Simulation summary

According to DFT-LDA, Ag incorporated on the Hg sublattice in MgPtHgSi (P63mc) (1 out of 8) has a density of states within about 0.4 eV of the Fermi level of 0.311 states/eV per atom.

According to RPBE+SOC, P substituting for C in Si2CGe (R3m) (1 in 7) has a density of states within about 0.4 eV of the Fermi level of 0.204 states/eV per atom.

At the DFT (PBE) level, a neutral Au vacancy in Ni4AuCuSn2 (R-3m) (32-atom cell) shows a density of states within about 0.4 eV of the Fermi level of 0.555 states/eV per atom.

According to DFT (PBE), a neutral missing Bi atom in anti-ThCr2Si2-type La2BiO2 (simulation box of 25 atoms) has a density of states within about 0.4 eV of the Fermi level of 0.219 states/eV per atom.

According to DFT-LDA, Pb incorporated on the Ga sublattice in Ti2GaC MAX phase (P63/mmc) (1 out of 8) has a density of states within about 0.4 eV of the Fermi level of 0.359 states/eV per atom.

At the LAK level, MoSi4C5 (P3m1) (remark: doubtful: the average over energy may be far from the value at the Fermi level itself, and can even change the other way) shows a density of states within about 0.4 eV of the Fermi level of 0.206 states/eV per atom.

According to DFT (PBEsol), NiCuAl (I4mm) has a density of states within about 0.4 eV of the Fermi level of 0.430 states/eV per atom.

According to DFT (PBEsol), Mn incorporated on the Ni sublattice in KNi2Se2 (I4/mmm) (1 out of 10) has a density of states within about 0.4 eV of the Fermi level of 1.009 states/eV per atom, a spin polarisation near the Fermi level of 10.20 %, a net spin moment of the cell of 2.672 μB and a largest spin moment on one atom of 2.990 μB.